Calculated properties

Calculations on TcBa2Si7O18 (space group P312) with the spin-polarised Bethe-Salpeter equation (on G0W0's levels from HSE06) yield an E_dd (lowest exciton, BSE) of 3.54 eV.

With the spin-polarised Bethe-Salpeter equation (on G0W0's levels from HSE06), we obtain for CaTcB2O6 (space group R-3) an E_dd (lowest exciton, BSE) of 3.45 eV.

With the spin-polarised Bethe-Salpeter equation (on G0W0's levels from HSE06), we obtain for OsAlSr2F12 (space group P-1) an E_dd (lowest exciton, BSE) of 4.18 eV.